{"compound": "YScPt₂", "space_group": "Fm3̄m, cubic", "system": "Sc-site Mn, 1-in-8 replacement", "method": "r2SCAN+rVV10", "density of states within about 0.4 eV of the Fermi level [states/eV per atom]": 0.515, "spin polarisation near the Fermi level [%]": -1.62, "net spin moment of the cell [μB]": 4.807, "largest spin moment on one atom [μB]": 4.545}
{"compound": "Sn₅As₄P(100) surface", "space_group": "I4/mmm, tetragonal", "system": "8.0 Å thick film", "method": "DFT (r2SCAN)", "remark": "doubtful", "density of states within about 0.2 eV of the Fermi level [states/eV per atom]": 0.394}
{"compound": "Nb₅Si₃ (pentaniobium trisilicide)", "space_group": "P6₃/mcm, hexagonal", "system": "Si-site Ga, 1-in-12 replacement", "method": "DFT (r2SCAN)", "substitution energy [eV]": 0.7}
{"compound": "Ag₂HgSnSe₄", "space_group": "Pmn2₁, orthorhombic", "system": "Ag-site Bi, 1-in-8 replacement", "method": "DFT (LDA)", "remark": "doubtful: it includes the strain energy of another functional's geometry", "substitution energy [eV]": 0.9}
{"compound": "RuIrCo₃(010) surface", "space_group": "Imm2, orthorhombic", "system": "5.3 Å thick film", "method": "HISS", "density of states within about 0.2 eV of the Fermi level [states/eV per atom]": 0.323, "spin polarisation near the Fermi level [%]": -22.23, "largest spin moment on one atom [μB]": 2.249}
{"compound": "Cu2SiSSe2", "space_group": "Cmc21", "system": "Al substituting for Si, 1 in 6", "method": "DFT-PBEsol", "substitution energy [eV]": -1.1}
{"compound": "Sn3O4", "space_group": "P21/c", "system": "Ti substituting for Sn (6-fold site), 1 in 12", "method": "hybrid DFT (HSE06)", "remark": "doubtful: it includes the strain energy of another functional's geometry", "substitution energy [eV]": -4.3}
{"compound": "Ta₁₁Nb(010) surface", "space_group": "Cmmm, orthorhombic", "system": "20.9 Å thick film", "method": "DFT (r2SCAN)", "density of states within about 0.2 eV of the Fermi level [states/eV per atom]": 1.238}
{"compound": "Ga₄PSb₃", "space_group": "R3m, rhombohedral", "system": "Sb-site Sn (site 2 of 3), 1-in-12 replacement", "method": "r2SCAN+SOC", "remark": "doubtful: it includes the strain energy of another functional's geometry", "substitution energy [eV]": 0.7}
{"compound": "VSnS2Se2", "space_group": "P2/m", "system": "sheet, 2 layers", "method": "r2SCAN+D3(BJ)", "remark": "doubtful: the cells may differ in a second way, such as a distortion that only some of them made, so their differences needn't come from the stated change", "net magnetic moment [μB per atom]": 0.2}
{"compound": "Cu₁₁In₉", "space_group": "P2/m, monoclinic", "system": "In-site Zn (site 1 of 5), 1-in-18 replacement", "method": "DFT-PBEsol", "density of states within about 0.4 eV of the Fermi level [states/eV per atom]": 0.255}
{"compound": "Zn₂GeTe₄(101) surface", "space_group": "I4̄2m, tetragonal", "system": "16.0 Å thick film", "method": "r2SCAN+SOC", "remark": "doubtful: it includes the strain energy of another functional's geometry", "surface energy [J/m²]": 0.3}
{"compound": "Tl₅Cl₃Br₂", "space_group": "C2/m, monoclinic", "system": "Cl-site O (6-fold site), 16.7% O doping", "method": "WC", "net spin moment of the cell [μB]": 1, "largest spin moment on one atom [μB]": 0.396}
{"compound": "Sr₂Pd(100) surface", "space_group": "I4/mcm, tetragonal", "system": "11.1 Å thick film", "method": "hybrid DFT (HSE06)", "density of states within about 0.2 eV of the Fermi level [states/eV per atom]": 0.432}
{"compound": "BaZnBiSb", "space_group": "C2/m, monoclinic", "system": "neutral Sb antisite on the Bi site, cell size N_atoms = 32", "method": "r2SCAN+D3(BJ)", "density of states within about 0.4 eV of the Fermi level [states/eV per atom]": 0.199}
{"compound": "Nb₈In", "space_group": "I4/mmm, tetragonal", "method": "DFT-PBEsol", "elastic constant C33 [GPa]": 253.9, "elastic constant C44 [GPa]": 54.07, "Poisson's ratio (Hill average)": 0.389, "longitudinal speed of sound in a polycrystal [km/s]": 5.049, "transverse speed of sound in a polycrystal [km/s]": 2.151, "elastic Debye temperature [K]": 276.6}
{"compound": "WO₂ (tungsten dioxide)", "space_group": "Fm3̄m, cubic", "system": "W-site Sc, 1-in-8 replacement", "method": "DFT (r2SCAN)", "substitution energy [eV]": -7.3}
{"compound": "Ga2GeS", "space_group": "I-42d", "system": "(110) surface, 11.9 Å film", "method": "DFT-PBEsol", "surface energy [J/m²]": 0.6}
{"compound": "PtTe", "space_group": "P4₂/mmc, tetragonal", "method": "mBEEF", "remark": "doubtful: it includes the strain energy of another functional's geometry", "formation energy [eV per atom]": -0.4}
{"compound": "SnGe₃", "space_group": "C2, monoclinic", "method": "PET-MAD-S 1.6 (machine-learned potential)", "volume [Å³ per atom]": 26}
{"compound": "BaAgVTe₃(100) surface", "space_group": "P2₁/m, monoclinic", "system": "7.8 Å thick film", "method": "hybrid DFT (HSE06)", "ionization potential [eV]": 4.9}
{"compound": "BaSbSe₂F", "space_group": "P2₁/c, monoclinic", "system": "nanosheet, 2-layer-thick film", "method": "HSE12+SOC", "calculated smallest direct gap [eV]": 2.098}
{"compound": "BaIrGaO₆(112̄0) surface", "space_group": "P312, trigonal", "system": "5.2 Å thick film", "method": "DFT (LDA)", "electron affinity [eV]": 5.1}
{"compound": "MgZn₃O₄(100) surface", "space_group": "C2/m, monoclinic", "system": "11.0 Å thick film", "method": "hybrid DFT (HSE06)", "ionization potential [eV]": 6.8}